Ru (0001), bare, reaction TiBr4 → TiBr3* + Br* at a full inhibitor layer of aniline (bound by aniline → C6H6N* + ½ H2; 1.9 per nm²), less one molecule per cell,, surface cell area 1.57 nm², p = 10 Pa by transition-state theory on rev-vdW-DF2//r²SCAN+rVV10 (remark: not checked against measurements; from a constrained structure, not a true saddle; other bonds change too; with estimated vibrations) -> log10 of the net rate per site in s⁻¹ at 250 °C, ignoring competing reactions 4.1, log10 of the net rate per site in s⁻¹ at 400 °C, ignoring competing reactions 4.0, log10 of the net rate per site in s⁻¹ at 550 °C, ignoring competing reactions 4.0
a-SiO2 slab with 4.1 surface OH per nm², reaction O-H* + RuO4 → O-RuO3(OH)* at a full inhibitor layer of (dimethylamino)dimethyl(octyl)silane (bound by SiMe2(nOct)(NMe2) + H* → SiC10H23* + C2H7N; 2.8 per nm²), surface cell area 1.45 nm², p = 10 Pa by transition-state theory on r²SCAN+rVV10 (remark: not checked against measurements; an unconfirmed saddle; one patch of a glass that a learned potential made; the product can fall back, so it assumes a further step that takes 1 s; the slab has a lower form; with estimated vibrations) -> log10 of the net rate per site in s⁻¹ at 150 °C, ignoring competing reactions -25.4, log10 of the net rate per site in s⁻¹ at 250 °C, ignoring competing reactions -22.8, log10 of the net rate per site in s⁻¹ at 350 °C, ignoring competing reactions -21.1
amorphous HfO2 with 6.7 OH per nm², reaction O-[C6H15Si]* + Hf(NMe2)4 → O-Hf(NMe2)3* + [C6H15Si]NMe2 (Hf(NMe2)4 = tetrakis(dimethylamido)hafnium) at a full inhibitor layer of butyl(dimethylamino)dimethylsilane (bound by SiMe2(nBu)(NMe2) + H* → SiC6H15* + C2H7N; 2.5 per nm²), 1.19 nm² cell, gas at 10 Pa by transition-state theory on HSE06-D3(BJ)//r²SCAN+rVV10 (remark: not checked against measurements; from a constrained structure, not a true saddle; one patch of a glass that a learned potential made; the final products' energy is unknown; with estimated vibrations) -> log10 of the net rate per site in s⁻¹ at 150 °C, ignoring competing reactions -52.5, log10 of the net rate per site in s⁻¹ at 250 °C, ignoring competing reactions -44.0, log10 of the net rate per site in s⁻¹ at 350 °C, ignoring competing reactions -38.1
Cu (111), bare, reaction CoCp(CO)2 → Co(C5H5)(CO)* + CO* (CoCp(CO)2 = dicarbonyl(cyclopentadienyl)cobalt) at a full inhibitor layer of butanethiol (bound by BuSH → C4H9S* + ½ H2; 6.1 per nm²), surface cell area 1.48 nm², p = 10 Pa by transition-state theory on optB88-vdW//r²SCAN+rVV10 (remark: not checked against measurements; from a constrained structure, not a true saddle; the final products' energy is unknown; the inhibitors move aside, over an unknown barrier; the top may be a constrained point on the way into the layer; with estimated vibrations) -> log10 of the net rate per site in s⁻¹ at 150 °C, ignoring competing reactions -62.0, log10 of the net rate per site in s⁻¹ at 250 °C, ignoring competing reactions -50.3, log10 of the net rate per site in s⁻¹ at 350 °C, ignoring competing reactions -42.3